First-principles data

Cl4 Cr1 Cs2 (I4/mmm, no. 139)
functional: DFT-PBEsol
cell parameter a: 5.029 Å
c lattice constant: 16.45 Å
mass density: 3.668 g/cc
avg. NN distance r_NN: 2.732 Å
experiment: a = 5.215, c = 16.46 Å (tetragonal)

Pb2HfGeN4 (Cm)
functional: GLLB-SC
m_h* (harmonic average over directions): 0.990 m₀

Al2 S1 Se1 (P-6m2, no. 187), under biaxial strain of +4.5% in the (0001) plane, other dimensions fixed
functional: PBEsol+D3(BJ)
computed lowest direct bandgap: 1.468 eV

WTaS2Se2 (P-6m2)
functional: PBE+D3(BJ)
E_f: -0.87 eV/atom

Al1 Ga1 Mn2 (Pmmm, no. 47), AFM stacking of FM (100) layers
functional: DFT (LDA)
DOS within ~0.4 eV of E_F: 0.915 states/eV per atom
largest single-site spin moment (m_max): 2.821 μ_B

O8 Si1 Sn3 (R-3, no. 148), biaxial ε_∥ = +0.8%, (0001) plane
functional: DFT-PBEsol
m_h* (harmonic average over directions): 2.130 m₀
ΔE vs. the undeformed cell: 1.890 meV/atom
mean in-plane stress σ_∥ (positive = tensile): 4.076 GPa

Li1 O3 Os1 (R-3c, no. 167), under biaxial strain of +3% in the (0001) plane, other dimensions fixed
functional: DFT (LDA)
DOS within ~0.2 eV of E_F: 0.575 states/eV per atom

GeSSe, sheet, +1.5% biaxial strain in its plane
functional: DFT-PBEsol
remark: doubtful
CBM depth below vacuum: 6.00 eV

Bi1 I2 S2 Sb1 (Pmn21, no. 31), +1.5% strain applied along the [100] axis
functional: r2SCAN+rVV10
computed lowest direct bandgap: 1.898 eV

Mg2 O6 V1 Y1 (Cc, no. 9), same cell size and shape as Mg2InVO6
functional: PBEsol0
computed lowest direct bandgap: 4.406 eV

Ga2AlSb3 (Imm2), +3.6% biaxial strain in the (001) plane
functional: DFT-PBE
ΔE vs. the undeformed cell: 16.79 meV/atom
mean in-plane stress σ_∥ (positive = tensile): 2.413 GPa

Na3PS2Se2 (Cc), Cc order
functional: LAK
remark: doubtful: the cells may differ in a second way, such as a distortion that only some of them made, so their differences needn't come from the stated change
m_h* (harmonic average over directions): 0.875 m₀

O6 Ru1 Sr2 Ti1 (P4/mmm, no. 123)
functional: DFT-r2SCAN
remark: doubtful
net magnetization: 0.20 μB/atom

Ir1 Ni1 Si4 (R-3m, no. 166)
functional: PET-OMat-S (machine-learned potential)
min. optical phonon freq. at Γ (imag. as negative): 86.07 cm^-1

Ni3Al4 (C2/m)
functional: DFT-PBE
cell parameter a: 11.44 Å
unit-cell edge length b: 3.883 Å
c lattice constant: 4.787 Å
mass density: 4.651 g/cc
avg. NN distance r_NN: 2.416 Å
angle β between the conventional lattice vectors a and c: 107.5 deg

Ga1 In2 O6 Sc1 (R3, no. 146)
functional: DFT-PBE
cell parameter a: 5.407 Å
c lattice constant: 14.38 Å
mass density: 6.026 g/cc
avg. NN distance r_NN: 2.070 Å
shortest In–neighbor distance in the first coordination shell: 2.128 Å
first-shell In bond distance (max.): 2.324 Å

Nb1 O5 W1 (I4mm, no. 107)
functional: DFT-PBE
cell parameter a: 5.272 Å
c lattice constant: 9.392 Å
mass density: 4.539 g/cc
avg. NN distance r_NN: 1.881 Å
shortest Nb–neighbor distance in the first coordination shell: 1.922 Å
first-shell Nb bond distance (max.): 1.952 Å

Mn1 Mo1 N2 (P-6m2, no. 187), at p = 6 GPa
functional: DFT-PBEsol
V/N: 8.9 Å³/atom

Al2 Ca1 O6 Zr1 (I-42m, no. 121), at p = 5 GPa
functional: rev-vdW-DF2
V/N: 9.7 Å³/atom

C2 K2 O6 Zn1 (R-3m, no. 166)
functional: LDA+U
electron effective mass: 0.78 m₀

Al1 Ga1 O3 (Pm-3m, no. 221)
functional: WC
DOS within ~0.2 eV of E_F: 0.438 states/eV per atom

TaNb (P4/nmm)
functional: DFT-r2SCAN
E_f: 0.00 eV/atom

Se2 Zr1, two-dimensional structure, uniaxially strained in-plane by +1.5%, normal to a shortest lattice vector
functional: DFT-PBEsol
min. optical phonon freq. at Γ (imag. as negative): 102.5 cm^-1

S6 Sn2 V1, two-dimensional structure
functional: DFT-PBEsol
remark: doubtful
net magnetization: 0.11 μB/atom